Computed values

Q: What does r2SCAN+U give for sodium manganese chloride (Na₃MnCl₆) in P2₁/c, monoclinic?
A: The energy separation between the spin-up and spin-down valence band maxima is 0.51 eV and the opposite-spin conduction band edge above the CBM is 2.61 eV.

Task: estimate the r2SCAN+rVV10 result for PdIn6Bi2 in P-62m.
Answer: heat of formation -0.12 eV per atom

Q: What does DFT-r2SCAN give for barium palladium platinum silicide (Ba₂Pd₆PtSi) in C2/m, monoclinic?
A: The EFG tensor eigenvalue V_zz for Ba is 2.51 ×10²¹ V/m², the quadrupole asymmetry parameter for barium is 0.02, the magnitude of the Ba quadrupole coupling constant is 14.3 MHz, the highest Ba NQR frequency is 7.16 MHz, the EFG tensor eigenvalue V_zz for Si is -4.98 ×10²¹ V/m² and the quadrupole asymmetry parameter for silicon is 0.15.

Task: estimate the DFT-r2SCAN result for Zr4NiCu in I422.
Answer: cell volume per atom 18.6 Å³ per atom

Task: estimate the r2SCAN+rVV10 result for cesium copper neptunium sulfide (CsCuNpS₃) in Cmcm, orthorhombic.
Answer: m_e* 3.50 m0

Q: What does r2SCAN + spin-orbit coupling give for antifluorite Li₂O?
A: The energy separation between the VBM and the split-off band is 0.033 eV, the SOC-induced valence-band spin splitting is 0.00 meV, the linear-in-k valence-band spin-splitting parameter is 0.00 eV Å, the conduction-band spin splitting is 0.00 meV and the conduction-band spin-splitting coefficient α is 0.00 eV Å.

Task: estimate the r2SCAN + spin-orbit coupling result for intermetallic V₄Zn₅ in I4/mmm, tetragonal.
Answer: orbital contribution to the V magnetic moment with spins oriented along the c axis -0.015 μ_B and μ_orb of V (spins ∥ a) -0.013 μ_B

Q: What does r2SCAN+rVV10 give for Na2Ga2Te3 in C2/m?
A: The occupied Te 5p band center relative to the valence band maximum is -2.14 eV.

Q: What does r2SCAN+rVV10 give for C₃₂H₃₀Cl₂N₆Pd in C2, monoclinic?
A: The electron m* at 9° relative to the c axis is 4.5 m0, the effective electron mass in the b direction is 12 m0 and the m_e* at 9° from the (100) plane normal is 20 m0.

Q: What does DFT-r2SCAN give for yttrium cobalt silicide (Y₂Co₃Si) in R3̄m, rhombohedral?
A: The calculated VBM–CBM gap is 0.00 eV.

Task: estimate the r2SCAN+U+rVV10 result for CuMoTeO₆ in P2₁2₁2, orthorhombic.
Answer: 5p-projected electron count per Te site in the occupied bands 1.8, occupied Te 5p band center relative to the valence band maximum -4.41 eV, 2p-projected electron count per O site in the occupied bands 4.9 and occupied O 2p band center relative to the valence band maximum -3.01 eV

Task: estimate the DFT-HSE06 result for CrPSeS3 in C2/m.
Answer: calculated VBM–CBM gap 2.16 eV

Task: estimate the DFT-r2SCAN result for intermetallic Sr₂Pt₃CuAl₄ in P4̄m2, tetragonal.
Answer: interband contribution to ε_2 at 0.5 eV 87, interband contribution to ε_2 at 0.75 eV 59, interband contribution to ε_2 at 1 eV 41, interband contribution to ε_2 at 1.25 eV 30, interband contribution to ε_2 at 1.5 eV 19 and interband contribution to ε_2 at 2 eV 14

Task: estimate the DFT-r2SCAN result for intermetallic Mg₆Ga₅Sn in Cmmm, orthorhombic.
Answer: width of the hyperbolic frequency range 0.13 eV and avg. Im ε_inter for λ from 800 to 2500 nm 22

Q: What does DFT-r2SCAN give for Hf₃RhIrCuAl₃ in P6̄, hexagonal?
A: The magnitude of the Al quadrupole coupling constant is 5.90 MHz and the highest Al NQR frequency is 1.58 MHz.

Q: What does DFT-r2SCAN give for Ba2Ag3In6 in P-62m?
A: The modulus of elasticity in shear is 17.5 GPa, the Young modulus is 46.6 GPa, the Poisson's ratio (μ) is 0.33, the ρ is 6.98 g/cc, the hydrostatic bulk modulus is 45.3 GPa and the Ranganathan–Ostoja-Starzewski anisotropy index is 0.05.

Q: What does r2SCAN+U+rVV10 give for Cr₂XeF₁₀ in P1̄, triclinic?
A: The cell volume per atom is 14.5 Å³ per atom.

Task: estimate the r2SCAN+rVV10 result for lanthanum yttrium antimonide (LaY₂Sb₃) in P3̄m1, trigonal.
Answer: ω_p 1.83 eV, rms band velocity at the Fermi level 6.11 ×10⁵ m/s, interconnect figure of merit ρλ 91.3 ×10⁻¹⁶ Ω m², plasma frequency along the direction where it is lowest 1.82 eV, ω_p,max 1.84 eV and electrical resistivity times electron mean free path (ρ·λ) for transport along the best axis 90.9 ×10⁻¹⁶ Ω m²

Q: What does r2SCAN+U+rVV10 give for molybdenum fluoride (MoF₅) in C2/c, monoclinic?
A: The Mo magnetic moment is 0.51 μ_B.

Q: What does r2SCAN+U give for lanthanum uranium oxide (La₂U₂O₇) in Fd3̄m, cubic?
A: The U magnetic moment is 1.64 μ_B.

Q: What does DFT-r2SCAN give for SrCa₂Pd₆PtB₂ in R3̄m, rhombohedral?
A: The density of states at the Fermi level with spin-orbit coupling is 0.21 per eV per atom.

Q: What does DFT-r2SCAN give for intermetallic RuSn₂ in I4/mcm, tetragonal?
A: The interband contribution to ε_2 at 3 eV is 13 and the interband contribution to ε_2 at 5 eV is 16.

Q: What does DFT-r2SCAN give for barium gallium nitride (Ba₃GaN₃) in P6₃/m, hexagonal?
A: The average volume of barium atoms by Bader partitioning is 28.7 Å^3, the average volume of gallium atoms by Bader partitioning is 14.7 Å^3 and the average volume of nitrogen atoms by Bader partitioning is 19.8 Å^3.

Task: estimate the DFT-r2SCAN result for strontium rhodium germanide (SrRhGe₂) in Cmcm, orthorhombic.
Answer: EFG tensor eigenvalue V_zz for Sr 1.95 ×10²¹ V/m², quadrupole asymmetry parameter for strontium 0.14, magnitude of the Sr quadrupole coupling constant 14.4 MHz, highest Sr NQR frequency 2.39 MHz, EFG tensor eigenvalue V_zz for Rh 3.22 ×10²¹ V/m² and quadrupole asymmetry parameter for rhodium 0.80

Task: estimate the DFT-r2SCAN result for strontium aluminum fluoride (SrAlF₆) in R3̄m, rhombohedral.
Answer: EFG tensor eigenvalue V_zz for Sr 4.97 ×10²¹ V/m², quadrupole asymmetry parameter for strontium 0.00, magnitude of the Sr quadrupole coupling constant 36.7 MHz, highest Sr NQR frequency 6.11 MHz, EFG tensor eigenvalue V_zz for Al -0.43 ×10²¹ V/m² and quadrupole asymmetry parameter for aluminum 0.00

Task: estimate the DFT-r2SCAN result for niobium indium boride (Nb₃InB₂) in P6₃/mmc, hexagonal.
Answer: average volume of niobium atoms by Bader partitioning 14.1 Å^3, average volume of indium atoms by Bader partitioning 24.3 Å^3 and average volume of boron atoms by Bader partitioning 12.4 Å^3

Task: estimate the DFT-r2SCAN result for barium platinum indium silicide (Ba₂Pt₆InSi) in C2/m, monoclinic.
Answer: modulus of elasticity in shear 32.6 GPa, Young modulus 88.2 GPa, Poisson's ratio (μ) 0.35, ρ 11.7 g/cc, hydrostatic bulk modulus 98.3 GPa and Ranganathan–Ostoja-Starzewski anisotropy index 0.41

Q: What does r2SCAN+rVV10 give for La₈Sb₄AsSe₃ in R3̄m, rhombohedral?
A: The ε_1 at 633 nm is 8.5 and the ε_2 at 633 nm is 6.3.

Q: What does r2SCAN+rVV10 give for TlAg₂ICl₂ in P2₁/m, monoclinic?
A: The m_e* is 0.59 m0.

Task: estimate the r2SCAN+U+rVV10 result for rubidium beryllium manganese chloride (RbBe₂MnCl₈) in P1̄, triclinic.
Answer: splitting between the top valence band and the next same-spin band 0.18 eV and energy separation between the spin-up and spin-down valence-band maxima 0.19 eV

Task: estimate the r2SCAN+U result for Cu₃O₂(SeO₄) in Cmcm, orthorhombic.
Answer: cell volume per atom 12.8 Å³ per atom

Task: estimate the DFT-r2SCAN result for intermetallic Zr₂Nb₂Pd in I4/mmm, tetragonal.
Answer: reflectance at 450 nm 59 %, reflectance at 550 nm 62 %, reflectance at 633 nm 64 % and reflectance at 650 nm 64 %